Computed values

With r2SCAN meta-GGA, we obtain for the (301̄) facet of Fe₂InO₄ in P2/c, no. 13 (top layer O (out of InO₂), then Fe, O (out of InO₂), Fe, O, InO (out of InO₂), O, Fe, O, InO (out of InO₂) and O) a filled surface states above valence top of 0.15 eV and a tensile surface stress averaged over directions of 2.3 N/m. With r2SCAN meta-GGA, we obtain for the (001) facet of YSnF₇ in P2₁, no. 4 (top layer F, then 2 F) a filled surface states above valence top of 0.44 eV and a tensile surface stress averaged over directions of 1.6 N/m. Calculations on the (100) facet of Rb₂BeF₄ in Pnma, no. 62 (top layer Rb, then F) with r2SCAN meta-GGA yield a filled surface states above valence top of 0.26 eV and a tensile surface stress averaged over directions of 0.3 N/m. Calculations on the (010) facet of SrSiO₃ in P2₁2₁2₁, no. 19 (top layer O, then O) with r2SCAN meta-GGA yield a filled surface states above valence top of 1.68 eV, an empty surface states below conduction bottom of 0.64 eV and a tensile surface stress averaged over directions of -0.5 N/m. With r2SCAN+rVV10, we obtain for the (110) facet of C₉H₇BrCuN₃O₂ in P1̄, no. 2 (top layer CuH, then H) a filled surface states above valence top of 0.21 eV and a tensile surface stress averaged over directions of -0.1 N/m. Calculations on the (010) facet of β-CrPO₄ in Cmcm, no. 63 (top layer half a plane of Cr, then 2 O) with r2SCAN+U yield a filled surface states above valence top of 0.60 eV and a tensile surface stress averaged over directions of -1.0 N/m. Calculations on the (100) facet of Ca₃Fe₃N₅ in P1̄, no. 2 (top layer N, then Ca) with r2SCAN meta-GGA yield a filled surface states above valence top of 0.17 eV and a tensile surface stress averaged over directions of 1.7 N/m. With r2SCAN meta-GGA, we obtain for the (101) facet of Ba(N₃)₂ in P2₁/m, no. 11 (top layer 2 N, then N) a filled surface states above valence top of 0.43 eV and a tensile surface stress averaged over directions of 0.0 N/m. With r2SCAN meta-GGA, we obtain for the (101) facet of Dion–Jacobson phase CsSr₂Nb₃O₁₀ (top layer half a plane of O, then O and Sr) a filled surface states above valence top of 0.14 eV and a tensile surface stress averaged over directions of 0.9 N/m. With r2SCAN+U, we obtain for the (10-10) surface of SrZnNiF6 in P-31c (ending in Zn (out of ZnNi) over half a plane of F, half a plane of F, Ni (out of ZnNi) and Sr2F4) a filled surface states above valence top of 0.49 eV, an empty surface states below conduction bottom of 0.26 eV and a tensile surface stress averaged over directions of 0.0 N/m. With r2SCAN+U, we obtain for the (011) surface of SrV3O7 in Pmmn (ending in 2 O over Sr) a filled surface states above valence top of 0.33 eV, an empty surface states below conduction bottom of 0.34 eV and a tensile surface stress averaged over directions of 1.1 N/m. With r2SCAN+rVV10, we obtain for the (210) facet of Cd₃BeSe₄ in P4̄3m, no. 215 (top layer half a plane of Cd, then Se) a filled surface states above valence top of 0.82 eV and a tensile surface stress averaged over directions of 0.1 N/m. With r2SCAN meta-GGA, we obtain for the (011) facet of CaYCuS₃ in Cmcm, no. 63 (top layer Cu, then S) a filled surface states above valence top of 0.96 eV and a tensile surface stress averaged over directions of 0.2 N/m. With r2SCAN+U, we obtain for the (100) surface of TiNbO4 in I41md (ending in O over TiNbO2) a filled surface states above valence top of 0.39 eV and a tensile surface stress averaged over directions of 1.0 N/m. With r2SCAN meta-GGA, we obtain for the (201) facet of cubic La₂O₃ in Ia3̄, no. 206 (top layer O (out of 3 O), then La, La, 2 O, 2 O (out of 3 O) and O) a filled surface states above valence top of 0.43 eV, an empty surface states below conduction bottom of 0.90 eV and a tensile surface stress averaged over directions of -0.4 N/m. Calculations on the (101̄0) facet of BaZn(CO₃)F₂ in P6₃/m, no. 176 (top layer half a plane of Ba, then O) with r2SCAN meta-GGA yield a filled surface states above valence top of 0.80 eV, an empty surface states below conduction bottom of 0.37 eV and a tensile surface stress averaged over directions of 0.1 N/m. With r2SCAN+U, we obtain for the (110) facet of spinel CoCr₂O₄ (top layer half a plane of O, then half a plane of Cr, half a plane of O and CoCrO₂) a filled surface states above valence top of 0.83 eV, an empty surface states below conduction bottom of 0.74 eV and a tensile surface stress averaged over directions of -0.4 N/m. With r2SCAN meta-GGA, we obtain for the (100) facet of LiInP₂O₇ in P2₁, no. 4 (top layer O, then O) a filled surface states above valence top of 0.45 eV, an empty surface states below conduction bottom of 0.65 eV and a tensile surface stress averaged over directions of 0.1 N/m. With r2SCAN+rVV10, we obtain for the (010) facet of Cs₂Au₂SnS₄ in Fddd, no. 70 (top layer 2 S, then Cs₂Au₂Sn) a filled surface states above valence top of 0.35 eV and a tensile surface stress averaged over directions of -0.1 N/m. Calculations on the (100) surface of TlZnPO4 in P21 (ending in Tl over O) with r2SCAN meta-GGA yield a filled surface states above valence top of 0.12 eV and a tensile surface stress averaged over directions of 1.2 N/m. With r2SCAN meta-GGA, we obtain for the (10-12) surface of SrAg2S2 in P-3m1 (ending in S over Ag) a filled surface states above valence top of 0.25 eV and a tensile surface stress averaged over directions of 0.2 N/m. With r2SCAN meta-GGA, we obtain for the (101̄4) facet of CaAl₂As₂O₇ in R32, no. 155 (top layer O, then Al, O and O) a filled surface states above valence top of 0.61 eV, an empty surface states below conduction bottom of 0.52 eV and a tensile surface stress averaged over directions of -0.5 N/m. With r2SCAN meta-GGA, we obtain for the (010) facet of ZnGaON in Pca2₁, no. 29 (top layer ZnO, then GaN) a filled surface states above valence top of 0.10 eV and a tensile surface stress averaged over directions of -0.5 N/m. Calculations on the (110) facet of Nb₂RuPdSn₂ in I4̄2d, no. 122 (top layer Nb₂RuPdSn₂, then Nb₂RuPdSn₂) with r2SCAN meta-GGA yield a filled surface states above valence top of 0.29 eV, an empty surface states below conduction bottom of 0.37 eV and a tensile surface stress averaged over directions of 2.0 N/m. Calculations on the (101) facet of perovskite Mn₂CrSbO₆ (top layer O, then O, O and Mn₂CrSb) with r2SCAN+U yield a filled surface states above valence top of 0.52 eV, an empty surface states below conduction bottom of 0.69 eV and a tensile surface stress averaged over directions of -0.6 N/m. Calculations on the (101̄1) facet of LaGaTeO₆ in P3̄1c, no. 163 (top layer half a plane of La, then O) with r2SCAN meta-GGA yield a filled surface states above valence top of 0.60 eV, an empty surface states below conduction bottom of 0.50 eV and a tensile surface stress averaged over directions of 0.4 N/m. Calculations on the (001) facet of anatase (TiO₂) (top layer O, then Ti) with r2SCAN meta-GGA yield a filled surface states above valence top of 0.37 eV and a tensile surface stress averaged over directions of 2.7 N/m. Calculations on the (011) surface of LaB2O4Cl in P-1 (ending in O over BO) with r2SCAN meta-GGA yield a filled surface states above valence top of 0.11 eV and a tensile surface stress averaged over directions of -0.4 N/m. Calculations on the (011) facet of SrFe₂OS₂ in Pmmn, no. 59 (top layer FeS₂, then Sr) with r2SCAN meta-GGA yield a filled surface states above valence top of 0.16 eV and a tensile surface stress averaged over directions of 0.5 N/m. Calculations on the (213̄0) facet of 6H-ZnS (top layer half a plane of ZnS, then ZnS) with r2SCAN meta-GGA yield a filled surface states above valence top of 0.19 eV and a tensile surface stress averaged over directions of 0.1 N/m. Calculations on the (011) surface of MgCo2(PO4)2 in P21/c (ending in O over Co, O, P and O) with r2SCAN+U yield a filled surface states above valence top of 0.35 eV, an empty surface states below conduction bottom of 0.12 eV and a tensile surface stress averaged over directions of 0.9 N/m. Calculations on the (010) facet of alpha-Cu₃V₂O₈ (top layer half a plane of Cu, then O) with r2SCAN meta-GGA yield a filled surface states above valence top of 0.23 eV, an empty surface states below conduction bottom of 0.49 eV and a tensile surface stress averaged over directions of -0.1 N/m.